Relaxed structures from a DFT study of C on B's site next to a vacancy of B in BN (P63/mmc); at the measured lattice

They can include metastable forms, forms that only their symmetry keeps from distorting, and reference structures, such as a clean host or a free molecule. Many lattices were held, and may come from another functional. Learned potentials proposed many of the starting structures, and made any amorphous part.

A supercell with the defect (82 B, 1 C and 84 N atoms, charge -1, net moment 1 μB), relaxed in HSE06:
167
Lattice="-8.764 6.5056 -6.661 -8.764 6.5056 6.661 8.764 6.5056 -6.661" pbc="T T T"
N 0.033 11.568 -11.655
B -1.224 12.282 -11.655
N -1.219 13.715 -11.655
B -6.282 9.427 -8.322
B -3.776 9.424 -8.333
B -1.271 9.424 -8.337
B 1.234 9.427 -8.327
B 3.739 9.428 -8.312
N -5.028 10.149 -8.327
N -2.524 10.149 -8.333
N -0.019 10.149 -8.329
N 2.485 10.15 -8.318
B -5.029 11.595 -8.323
B -2.524 11.594 -8.33
B -0.019 11.595 -8.326
N -6.28 12.318 -8.319
N -3.776 12.317 -8.327
N -1.272 12.317 -8.328
B -6.279 13.764 -8.321
B -3.775 13.765 -8.331
B -1.272 13.764 -8.333
N -5.027 14.486 -8.329
N -2.524 14.486 -8.333
B -5.025 15.934 -8.339
N -6.279 16.655 -8.332
N -6.229 5.05 -4.996
N -3.727 5.053 -4.997
N -1.224 5.057 -4.997
N 1.275 5.06 -4.996
N 3.777 5.059 -4.994
N 6.278 5.059 -4.993
B -7.477 5.778 -4.995
B -4.978 5.776 -4.996
B -2.476 5.779 -4.997
B 0.025 5.785 -4.996
B 2.525 5.783 -4.995
B 5.03 5.783 -4.993
N -7.472 7.217 -4.995
N -4.974 7.223 -4.997
N -2.473 7.227 -4.997
N 0.029 7.232 -4.996
N 2.526 7.224 -4.995
N 5.029 7.214 -4.994
B -8.729 7.937 -4.995
B -6.227 7.949 -4.996
B -3.725 7.949 -4.997
B 3.782 7.947 -4.994
B 6.289 7.935 -4.993
B -1.221 7.954 -4.997
B 1.283 7.959 -4.995
N -8.723 9.365 -4.995
N -6.227 9.392 -4.996
N -3.723 9.396 -4.997
N -1.217 9.4 -4.997
N 1.29 9.406 -4.996
N 3.782 9.379 -4.994
B -9.993 10.105 -4.992
B -7.493 10.115 -4.996
B -4.981 10.118 -4.997
B -2.471 10.12 -4.997
B 0.041 10.125 -4.996
B 2.557 10.134 -4.995
N -9.973 11.487 -4.99
N -7.501 11.561 -4.997
N -4.984 11.563 -4.997
N -2.469 11.566 -4.996
N 0.048 11.572 -4.996
B -8.816 12.267 -4.996
B -6.256 12.278 -4.997
B -3.731 12.284 -4.996
B -1.21 12.287 -4.996
N -8.794 13.74 -5.001
N -6.255 13.729 -4.997
N -3.732 13.73 -4.996
N -1.212 13.733 -4.996
B -7.53 14.441 -4.998
B -4.997 14.446 -4.996
B -10.052 14.487 -5.007
B -2.474 14.45 -4.995
N -9.991 15.935 -4.998
N -7.494 15.896 -4.997
N -4.984 15.893 -4.996
B -8.734 16.634 -4.996
B -6.239 16.613 -4.996
N 1.232 3.644 -1.655
B -6.278 5.09 -1.652
N -7.532 5.812 -1.661
N -2.524 5.813 -1.654
B -7.533 7.258 -1.665
B -5.027 7.257 -1.653
N -8.784 7.98 -1.67
N -6.281 7.981 -1.662
N -3.776 7.981 -1.655
N 1.233 7.981 -1.658
B -11.288 9.429 -1.687
B -8.786 9.428 -1.682
B -6.282 9.427 -1.67
B -3.776 9.424 -1.66
B -1.271 9.424 -1.655
B 1.234 9.427 -1.663
N -12.539 10.149 -1.681
N -10.036 10.149 -1.682
N -7.532 10.15 -1.675
N -5.028 10.149 -1.664
N -2.524 10.148 -1.658
N -0.02 10.149 -1.662
B -15.042 11.596 -1.677
B -12.536 11.596 -1.699
B -10.039 11.596 -1.703
B -7.534 11.596 -1.683
B -5.028 11.595 -1.668
B -2.524 11.594 -1.661
B -0.019 11.595 -1.664
N -13.792 12.318 -1.68
N -11.288 12.318 -1.675
N -8.784 12.318 -1.683
N -6.279 12.318 -1.67
N -3.776 12.317 -1.663
N -1.272 12.317 -1.662
B -13.791 13.762 -1.678
B -11.288 13.759 -1.692
B -8.784 13.762 -1.685
B -6.279 13.764 -1.669
B -3.775 13.765 -1.658
B -1.273 13.764 -1.656
N -15.045 14.486 -1.668
N -12.54 14.486 -1.678
N -10.036 14.486 -1.681
N -7.531 14.487 -1.671
N -5.027 14.486 -1.66
N -2.524 14.486 -1.656
B -2.524 2.923 -1.641
B -0.023 2.923 -1.647
N -3.775 3.644 -1.646
N -1.272 3.643 -1.646
B -3.772 5.091 -1.63
B -1.275 5.091 -1.626
B 1.229 5.091 -1.647
N -5.028 5.813 -1.649
N -0.02 5.813 -1.646
B -2.524 7.254 -1.639
B -0.021 7.257 -1.645
N -1.272 7.981 -1.649
N -2.573 7.373 1.641
N -2.473 2.846 1.669
B -3.708 3.605 1.669
N -3.728 4.996 1.67
N -6.192 5.081 1.664
B -7.446 5.784 1.664
B -4.871 5.785 1.664
N -7.451 7.235 1.664
N -4.907 7.285 1.658
B -8.716 7.948 1.665
B -6.194 7.963 1.661
C -3.682 7.993 1.654
N -11.24 9.391 1.665
N -8.735 9.394 1.664
N -6.236 9.405 1.662
N -3.749 9.399 1.664
B -12.496 10.111 1.665
B -9.989 10.116 1.665
B -7.49 10.122 1.664
B -4.997 10.127 1.665
B -2.477 10.127 1.665
N -7.532 5.812 4.993
B -7.533 7.258 4.997
N -8.784 7.98 5.003
